Simulation summary

PBEsol on HSE06 geometries gives a N-on-O antisite (N_O) in Si2N2O (space group Cmc21, orthorhombic) (charge 0, spin 1/2, about Cs symmetry) a total net spin on nitrogen atoms of 0.96 electrons, a total net spin on oxygen atoms of 0.02 electrons and a total net spin on silicon atoms of 0.02 electrons.
r²SCAN predicts that a substitutional Ru impurity at the Ni site (Ru_Ni) in Ni2Al3 (space group P-3m1, trigonal) (remark: not checked against measurements) has a ΔEf relative to the most stable Ru site (Ni-rich limit set by E_f = 0 for a native defect) of 0.87 eV, a ΔEf relative to the most stable Ru site (Al-rich limit set by E_f = 0 for a native defect) of 0.00 eV and a defect formation energy relative to the lowest-energy Ru site, with chemical potentials halfway between their extremes of 0.37 eV.
ωB97X-D3(BJ) predicts that gaseous Si(NMe2)4 (name: tetrakis(dimethylamino)silane) has a zero-point energy EZP of 9.106 eV.
ωB97M-V/SMD//B3LYP-D4 with 12 explicit outer waters and a learned potential's vibrations gives the aqueous conversion of [La(OH)2(H2O)6]⁺ (square antiprismatic, singlet) to [La(OH)2(H2O)4]⁺ (octahedral, singlet) (balanced by liquid water) (remark: not checked against measurements; unsure by about 10 kJ/mol) a standard Gibbs free energy change at 25 °C of 27.0 kJ mol⁻¹.
CCSD(T)//ωB97X-D3(BJ) predicts that the gas-phase ion-pair formation e⁻ + AlMe2(CF3) → AlMe(CF3)⁺ (rearranged) + CH3⁻ + e⁻ (remark: not checked against measurements) has a 0 K thermochemical limit for the reaction of 9.28 eV.
ωB97M-V/SMD//B3LYP-D4 predicts that the fourth transition state in the aqueous cleavage of the Si-O bond of SiF3-OSi(OSiH3)3 (a cluster model of SiO2) by water (3 further explicit waters, in pure water, associative path; at this point: Si-O breaks) has a Si-O Wiberg bond order (bond to the leaving group) of 0.24, an IAO charge on the central Si atom of 2.05 e and an IAO charge on the leaving O of -0.87 e.
r2SCAN+rVV10 predicts that a C atom (in C3H9Si; bonded to 3 H and Si; one of 3 alike) of the adsorbed product of the step SiMe3(NMe2) → SiMe3* + NMe2* on clean Pd(111) (coverage 0.95 per nm²) (remark: the product may have lower forms) has a shortest C–H bond of 1.09 Å, a longest C–H bond length of 1.10 Å, a C-Si bond distance of 1.88 Å and a Δz above the uppermost heavy atom of the adsorbate-free surface of 3.1 Å.
DD-r2SCAN predicts that a Be substitutional (Be_C) in cubic diamond (C) (net spin 2 μB at charge 0 and 1 μB at charge -1) (remark: the spin is unsure; such values missed their lab check) has an Eem^vert (e⁻ capture, initial q = 0) of 4.16 eV, a vertical optical ionization energy, electron to the conduction band, initial charge state -1 of 4.69 eV, a vertical optical emission energy, defect to valence band, charge -1 before capture of 0.90 eV and a vertical optical ionization energy, hole to the valence band, initial charge state 0 of 1.43 eV.
GGA-PBEsol predicts that the vacancy–Cr complex (V_Ru–Cr_Ru) in Ru (in the lowest form on its migration path) has an on-site magnetic moment of the solute of 0.0 μB and a change in total magnetic moment due to the defect of 0.0 μB.
r2SCAN+rVV10 gives w-Al0.75Sc0.25N:La with La at 8.33% of cation sites ((0001) film at 0% biaxial strain, one quasi-random Al32Sc12La4N48 cell) a mean basal-plane Born effective charge of Al (⊥ c) of 2.64 e, a mean transverse (Born) effective charge Z*T of Al for displacement and polarization along c of 2.75 e, a mean basal-plane Born effective charge of La (⊥ c) of 3.81 e, a mean transverse (Born) effective charge Z*T of La for displacement and polarization along c of 3.82 e, a mean basal-plane Born effective charge of Sc (⊥ c) of 3.07 e and a mean transverse (Born) effective charge Z*T of Sc for displacement and polarization along c of 3.33 e.
r2SCAN ΔSCF predicts that a Ga atom (with a share of the trapped electrons; neighbours O at 1.98, 1.99 and 2.20 Å; nearest metal Ga at 2.96 Å; 1.98 Å from the defect) at interstitial H (charge -1; as a hydroxyl; nearest metals Ga at 2.0 Å, Ga at 2.5 Å, Ga at 2.5 Å, Ga at 3.1 Å and Ga at 3.7 Å) in amorphous Ga2O3 (remark: not checked against measurements; a learned potential made the glass; metals trap two of the electrons, and in HSE06 such forms are almost never as stable as charge +1; without the cell's charged background, about 0.2 eV higher per unit of positive charge) has a ΔEB(Ga 2p) with respect to the pristine-film Ga average of -1.20 eV.
LAK on r2SCAN geometries predicts that an In atom (bonded to 6 O at 2.12 to 2.43 Å) in a-In–Ga–Zn–O with cation ratio In:Ga:Zn = 4:2:3 (defect-free, quenched sample 6) (remark: such values missed their lab check, which had only other elements; a learned potential made the glass; the sign means little, as η is near 1) has a ¹¹⁵In nuclear quadrupole coupling constant (C_Q) of -155 MHz.